PBEsol on r2SCAN+rVV10 geometries run on rutile TiO₂ with 2 Ti replaced by In and 1 by W in a supercell of 8 formula units, lowest arrangement found, stress-free, space group Imm2, the ideal rutile cell's axes a ≤ b (remark: not checked against measurements) finished: average Born effective charge of In along the a axis = 4.03 e, mean Born charge of indium in the b direction = 4.03 e, mean Born effective charge Z*cc of In = 4.03 e, average Born effective charge of O along the a axis = -2.61 e, mean Born charge of oxygen in the b direction = -2.61 e, mean Born effective charge Z*cc of O = -2.98 e
PBEsol on r2SCAN+rVV10 geometries run on anatase-type TiO₂ with Ti-site co-doping by 2 In and 2 Sb per 8 formula units, lowest arrangement found, stress-free, space group P2221, the ideal anatase cell's axes a ≤ b (remark: not checked against measurements) finished: average Born effective charge of In along the a axis = 3.78 e, mean Born charge of indium in the b direction = 3.78 e, mean Born effective charge Z*cc of In = 3.56 e, average Born effective charge of Ti along the a axis = 5.33 e, mean Born charge of titanium in the b direction = 5.33 e, mean Born effective charge Z*cc of Ti = 5.22 e
PBEsol on r2SCAN+rVV10 geometries run on rutile TiO₂ with 2 Ti replaced by In and 1 oxygen vacancy in a supercell of 12 formula units, lowest arrangement found, stress-free, space group Pm, the ideal rutile cell's axes a ≤ b (remark: not checked against measurements; the rutile cell can't hold a distortion that may lower it) finished: average Born effective charge of In along the a axis = 3.66 e, mean Born charge of indium in the b direction = 3.66 e, mean Born effective charge Z*cc of In = 4.09 e, average Born effective charge of Ti along the a axis = 5.56 e, mean Born charge of titanium in the b direction = 5.56 e, mean Born effective charge Z*cc of Ti = 6.41 e